DFT results

Task: estimate the r2SCAN result for Lu2BiAsO8 (C2, monoclinic) (+2.4% equibiaxial strain in (001)) (remark: doubtful: two programs disagree under PBEsol).
Answer: shortest As nearest-neighbour distance 1.702 Å

Q: What does PBEsol give for AlB2N3 (Imm2, orthorhombic) (external pressure of 6 GPa) (remark: without LO-TO splitting)?
A: The maximum zone-center phonon frequency (no LO-TO splitting) is 966 cm⁻¹.

Task: estimate the HSE06 result for Ta2Ti2CN3 (Pm, monoclinic) (cell parameters taken from Ta2W2CN3).
Answer: total magnetic moment per atom 0.31 μB/atom

Task: estimate the SevenNet-0 (machine-learned potential) result for NbW3 (Immm).
Answer: cell volume per atom 16.6 Å³/atom